Calculated properties

AcPb2NaSe4 [#139] / r2SCAN+rVV10 / energy separation between the two highest valence bands 0.11 eV
PdV2Se6 [C2/m] / r2SCAN+rVV10 / mean Bader atomic volume of palladium 17.9 Å³ / mean Bader atomic volume of vanadium 9.3 Å³ / mean Bader atomic volume of selenium 24.3 Å³
C20H32Cl2CuN4O12 [#2] / r2SCAN+rVV10 shifted to the HSE06 gap / theoretical absorption onset energy minus bandgap 0.37 eV / direct absorption edge (α = 10 μm⁻¹) 3.18 eV / direct absorption coefficient at 589 nm 0.00 per μm / ideal solar cell efficiency for a 0.5 μm thick absorber with direct absorption only 4.3 %
CdTe [#176] / r2SCAN+rVV10 shifted to the HSE06 gap / theoretical absorption onset energy minus bandgap 0.10 eV / direct absorption edge (α = 10 μm⁻¹) 2.69 eV / direct absorption coefficient at 589 nm 4.3 per μm / ideal solar cell efficiency for a 0.5 μm thick absorber with direct absorption only 25.2 %